Calculated properties

GGA-PBEsol gives LaMn2Ge2N in Cmmm (-1% biaxial strain in the (001) plane) a cell volume per atom of 14.5 A^3/atom.
r²SCAN predicts that ZnPb$_2$Sn$_2$Te$_5$ in Imm2 (remark: without LO-TO splitting) has an ω$_{max}$(Γ) of 135 cm⁻¹.
GGA-PBEsol gives NaGaSe$_2$O$_8$ in C2/m a bulk modulus of 38 GPa.
MACE-MPA-0 (machine-learned potential) predicts that LaCu$_2$Pt$_3$ in Cmmm has a cell volume per atom of 17.7 A^3/atom.
PBEsol+D3(BJ) gives Cu$_2$ZnIn$_2$Se$_2$S$_3$ in Cm (remark: doubtful: it includes the strain energy of another functional's geometry) a formation energy referenced to the Cm phases of Cu$_2$ZnIn$_2$S$_5$ and Cu$_2$ZnIn$_2$Se$_5$ of 2.598 meV/atom.
r2SCAN+D3(BJ) predicts that SnZnSe2 in R3m (at 1 GPa) has a relative volume change of -3.414 %.
LMBJ predicts that K$_2$MgH$_3$F in Immm (pressurized to 4.5 GPa) has a computed band gap E$_g$ of 7.10 eV.
r2SCAN+rVV10 predicts that PdPt$_7$Ge$_2$ in Cm (remark: doubtful) has a density of states within about 0.2 eV of the Fermi energy of 0.532 states/eV per atom.
optPBE-vdW predicts that TiAlSe in P4/nmm (on the lattice of ZrAlSe) (remark: without LO-TO splitting) has an ω$_{max}$(Γ) of 356 cm⁻¹.
GGA-PBEsol predicts that AcCuTeO$_6$ in P312 (remark: doubtful) has a directionally averaged hole effective mass (harmonic mean) of 4.415 mₑ.
HSE06+BSE predicts that zinc hexafluorostannate in R$\bar{3}$ has a ground-state direct-exciton binding energy of 1.208 eV and a refractive index n at 589 nm with electron-hole interaction of 1.553.
r2SCAN+SOC predicts that Ti$_2$S in P$\bar{3}$m1 (remark: doubtful) has an avg. Fermi velocity v$_F$ of 2.260 10⁵ m/s.
HSE06 predicts that copper (+3.6% shear deformation between [001] and [110]) has a density of states within about 0.2 eV of the Fermi energy of 0.229 states/eV per atom, an avg. Fermi velocity v$_F$ of 14.39 10⁵ m/s, an energy relative to the unstrained structure of 1.389 meV/atom and a shear component of the stress tensor of 1.755 GPa.
TPSS gives VSn$_2$Se$_4$Te$_2$ in C2/m (with the lattice vectors of VPt$_2$Se$_4$Te$_2$) a density of states within about 0.2 eV of the Fermi energy of 0.555 states/eV per atom, a spin polarization near E$_F$ of 28.91 % and a maximum local spin moment of 1.584 μB.
GGA-PBEsol predicts that Al$_2$BAs$_3$ in P3m1 (pressurized to 4.5 GPa) has a frequency of the lowest Γ-point optical mode (negative values denote imaginary frequencies) of 54.51 cm⁻¹, an average lattice thermal conductivity at 300 K of 30.30 W/m·K, a κ$_{ph}$(300 K) perpendicular to the c axis of 33.94 W/m·K and an average κ$_L$ at 300 K (isotopically pure) of 30.50 W/m·K.
HSE06 gives TaNbAs2O10 in Amm2 a frequency of the lowest Γ-point optical mode (negative values denote imaginary frequencies) of 68.11 cm⁻¹.